DFT results

When dangling bond on a silicon atom with two Si and one O nearest neighbors, in the vicinity of the HfO₂/Si(001) interface (0.4 Å into the Si from interface 1, the upper (001) face of Si against HfO2, total charge 0, reaction: Si• + HCl → Si-Cl + H) is calculated with HSE (remark: one path at one site in one model; the released atom ends up bonded, not free; an end point may not be fully relaxed; more than one step, with one saddle converged; r2SCAN's zero-point terms may not suit the hybrids; not checked against measurements), the TS energy referenced to the separated reactants, neutral dangling bond and gas-phase HCl is 1.22 eV.

When dangling bond on a silicon atom with two Si and one O nearest neighbors, in the vicinity of the Al₂O₃/Si(001) interface (0.6 Å into the Si from interface 2, the lower (001) face of Si against Al2O3, total charge 0, reaction: Si• + HCl → Si-Cl + H) is calculated with HSE (remark: one path at one site in one model; the released atom ends up bonded, not free; an end point may not be fully relaxed; more than one step, with one saddle converged; not checked against measurements), the TS energy referenced to the separated reactants, neutral dangling bond and gas-phase HCl is 1.05 eV.